First-principles data

Compound, Space group, Case, Theory, Result
VCoGe, Pnma, -1.6% biaxial strain in the (001) plane, r2SCAN, longest Co bond length in the first coordination shell 2.878 angstrom; strain component in the direction normal to (001) 1.411 %
GaAl₂As₃, No. 156, -, PET-OMat-S (machine-learned potential), heat of formation -0.43 eV atom⁻¹
In4Al3N7, R3m, -, PET-OMAD-S (machine-learned potential), lowest zone-center optical phonon frequency (negative if imaginary) 65.66 cm-1
NaSr₂Ca₂B₃N₆, No. 69, -, r2SCAN, directionally averaged hole effective mass (harmonic mean) 0.802 m_0
CsLuCdSe3, Cmcm, on the lattice of CsLuCdTe3, optB88-vdW, effective mass of electrons 0.21 m_0
Ta₂Mn₃Co, No. 166, -, PBEsol, heat of formation -0.28 eV atom⁻¹
ZnIn₄P₄Te, No. 160, -, PBEsol, effective mass of electrons 0.05 m_0
Ag2ZnSnS4, I-42m, at 6 GPa, PBEsol, computed lowest direct bandgap 0.259 eV